First-principles data

When L10 iron palladium is calculated with PET-OMat-S (machine-learned potential) (remark: without LO-TO splitting), the highest-frequency Γ mode without LO–TO splitting is 255 cm-1.

When cubic tungstia is calculated with PET-OMat-S (machine-learned potential) (remark: without LO-TO splitting), the highest-frequency Γ mode without LO–TO splitting is 620 cm-1.

When GaAlAsSb (space group R3m) is calculated with PET-OMat-S+D3(BJ) (machine-learned potential) (remark: without LO-TO splitting), the highest-frequency Γ mode without LO–TO splitting is 330 cm-1.

When HgZnSe2 (space group P3m1) (on the lattice of HgZnS2) is calculated with DFT-LDA (remark: without LO-TO splitting), the highest-frequency Γ mode without LO–TO splitting is 278 cm-1.